Simulation summary

When Hg2SnGeP4 (space group I-4) is calculated with MACE-MPA-0 (machine-learned potential), the wavenumber of the lowest-lying optical phonon at the Brillouin zone centre (negative if imaginary) is 26.49 cm⁻¹.
We ran HISS on rhombohedral KBrCl₂ (space group #166) and found that its wavenumber of the lowest-lying optical phonon at the Brillouin zone centre (negative if imaginary) is 43.60 cm⁻¹.
We ran r²SCAN on orthorhombic BaGa₂S₂Se₂ (space group #66) and found that its wavenumber of the lowest-lying optical phonon at the Brillouin zone centre (negative if imaginary) is 36.91 cm⁻¹, its κ_l,avg (300 K) is 2.731 W/m-K and its directionally averaged lattice thermal conductivity at 300 K without isotope scattering is 2.775 W/m-K.
When InAu2Sb (space group R-3m) (+2.4% uniaxial strain along [1-100], other dimensions held) is calculated with HSE, the wavenumber of the lowest-lying optical phonon at the Brillouin zone centre (negative if imaginary) is 68.26 cm⁻¹.
We ran r²SCAN on tetragonal MgSc₂ZrO (space group #123) and found that its wavenumber of the lowest-lying optical phonon at the Brillouin zone centre (negative if imaginary) is 192.8 cm⁻¹, its phonon-limited basal-plane resistivity at 300 K is 35.48 μΩ-cm, its c-axis ρ_e-ph at 300 K is 31.94 μΩ-cm, its dimensionless electron–phonon coupling λ_el-ph is 0.434 and its electron mean free path at 300 K is 5.324 nm.
We ran r²SCAN on orthorhombic Zr₃Ga₅ (space group #47) (on the lattice of Ti3Ga5) and found that its wavenumber of the lowest-lying optical phonon at the Brillouin zone centre (negative if imaginary) is 108.4 cm⁻¹.
We ran GGA-PBEsol on orthorhombic Al₅PAs₂Sb₂ (space group #44) and found that its wavenumber of the lowest-lying optical phonon at the Brillouin zone centre (negative if imaginary) is 53.82 cm⁻¹.
We ran GGA-PBEsol on ScAl2Si (space group I4/mmm) and found that its wavenumber of the lowest-lying optical phonon at the Brillouin zone centre (negative if imaginary) is 107.8 cm⁻¹, its phonon-limited basal-plane resistivity at 300 K is 9.565 μΩ-cm, its c-axis ρ_e-ph at 300 K is 10.14 μΩ-cm, its dimensionless electron–phonon coupling λ_el-ph is 0.278 and its electron mean free path at 300 K is 15.62 nm.
When rhombohedral Pb₅Se₄Te (space group #166) (+2% biaxial strain in the (0001) plane) is calculated with GFN1-xTB (tight binding), the wavenumber of the lowest-lying optical phonon at the Brillouin zone centre (negative if imaginary) is -75.24 cm⁻¹.
We ran LDA on Ca2HfS4 (space group I4/mmm) and found that its wavenumber of the lowest-lying optical phonon at the Brillouin zone centre (negative if imaginary) is -109.3 cm⁻¹.
When Zr2SnN (space group R-3m) is calculated with HSE, the wavenumber of the lowest-lying optical phonon at the Brillouin zone centre (negative if imaginary) is 88.07 cm⁻¹.
We ran GGA-PBEsol on Sr2PtCu (space group R3m) and found that its wavenumber of the lowest-lying optical phonon at the Brillouin zone centre (negative if imaginary) is 79.27 cm⁻¹.
We ran GGA-PBEsol on cubic LiTeF₆ (space group #225) and found that its wavenumber of the lowest-lying optical phonon at the Brillouin zone centre (negative if imaginary) is -29.37 cm⁻¹.
We ran rVV10 on PdS6F2 (space group C2/m) and found that its wavenumber of the lowest-lying optical phonon at the Brillouin zone centre (negative if imaginary) is 49.74 cm⁻¹.
We ran r²SCAN on MgIr2Ga (space group P4/mmm) and found that its wavenumber of the lowest-lying optical phonon at the Brillouin zone centre (negative if imaginary) is 90.42 cm⁻¹.
We ran r²SCAN on orthorhombic CrMo₂Ru₆Si₃ (space group #71) (remark: doubtful: it relaxed to a cell whose proportions differ from the given one's by over 8%) and found that its wavenumber of the lowest-lying optical phonon at the Brillouin zone centre (negative if imaginary) is -67.07 cm⁻¹.
When orthorhombic Ba₂CuO₃ (space group #71) (-1% uniaxial strain along [001]) is calculated with PET-MAD-S 1.6 (machine-learned potential), the wavenumber of the lowest-lying optical phonon at the Brillouin zone centre (negative if imaginary) is 91.47 cm⁻¹.
When tetragonal Rb₂NbF₄ (space group #139) (on the lattice of Cs2NbF4) is calculated with PET-MAD-S 1.6 (machine-learned potential), the wavenumber of the lowest-lying optical phonon at the Brillouin zone centre (negative if imaginary) is -51.10 cm⁻¹.
When tetragonal BaZnAgGe₂ (space group #119) is calculated with PET-OMAD-S (machine-learned potential), the wavenumber of the lowest-lying optical phonon at the Brillouin zone centre (negative if imaginary) is 30.66 cm⁻¹.
When tetragonal In₂Al₃As₅ (space group #119) (on the lattice of Ga2Al3As5) is calculated with r²SCAN, the wavenumber of the lowest-lying optical phonon at the Brillouin zone centre (negative if imaginary) is 37.25 cm⁻¹, the average high-frequency dielectric constant is 8.976 and the isotropically averaged refractive index n(λ → ∞) is 2.996.
We ran r2SCAN+D3(BJ) on rhombohedral LaHBrI (space group #160) (at 1.5 GPa) and found that its wavenumber of the lowest-lying optical phonon at the Brillouin zone centre (negative if imaginary) is 86.37 cm⁻¹.
We ran GGA-PBEsol on cubic tungsten (space group #223) and found that its wavenumber of the lowest-lying optical phonon at the Brillouin zone centre (negative if imaginary) is 100.0 cm⁻¹.
We ran GGA-PBEsol on monoclinic SrCaAl₂Si₂O₈F₂ (space group #5) and found that its wavenumber of the lowest-lying optical phonon at the Brillouin zone centre (negative if imaginary) is 66.83 cm⁻¹, its average high-frequency dielectric constant is 2.975 and its isotropically averaged refractive index n(λ → ∞) is 1.725.
When tetragonal SrCuSeF (space group #129) (+1% uniaxial strain along [110]) is calculated with PET-OMAD-S (machine-learned potential), the wavenumber of the lowest-lying optical phonon at the Brillouin zone centre (negative if imaginary) is 46.84 cm⁻¹.